A sheet of ZrTi2Sn2S10 [C2/m, #12] (2 layers) was studied in rVV10, where its m_e* equals 0.53 m_0.
Within r²SCAN, CsSnBiI5Br [Cc, #9] is found to have a m_e* of 0.50 m_0.
Within mBJ, Sn2SiS4 [Cm, #8] (remark: doubtful: the cells may differ in a second way, such as a distortion that only some of them made, so their differences needn't come from the stated change) is found to have a m_e* of 1.03 m_0.
CsCrTe2 [R-3m, #166] was studied in r²SCAN, where its m_e* equals 0.32 m_0.
Within SG4, Li2YO6I [R-3, #148] is found to have a m_e* of 1.01 m_0.
Within vdW-DF3-opt1, zinc-blende magnesium selenide [F-43m, #216] is found to have a m_e* of 0.19 m_0.
SrGaAlS4 [P4/nbm, #125] was studied in rev-vdW-DF2, where its m_e* equals 0.37 m_0.
Within HISS, Cd4HgSeTe4 [Cm, #8] is found to have a m_e* of 0.09 m_0.
Cd3ZnS3Se [Cm, #8] was studied in HLE16, where its m_e* equals 0.24 m_0.
Within optB88-vdW, Y2TaNbO8 [C2, #5] is found to have a m_e* of 3.07 m_0.
MgGa2S2Se2 [P1] was studied in HSE06, where its m_e* equals 0.24 m_0.
Pb4S2SeTe [C2/m, #12] was studied in LDA (remark: doubtful), where its m_e* equals 0.13 m_0.
Within r2SCAN+rVV10, Ge2BiSbS2Te3 [Cm, #8] (remark: doubtful) is found to have a m_e* of 0.26 m_0.
CaZnP [C2/m, #12] was studied in PBEsol+D3(BJ), where its m_e* equals 0.43 m_0.
Within HISS+SOC, a sheet of Te2Se [P63mc] (2 layers) is found to have a m_e* of 0.13 m_0.
A sheet of CrSeI [P21/m, #11] (1 layer) was studied in LDA, where its m_e* equals 0.52 m_0.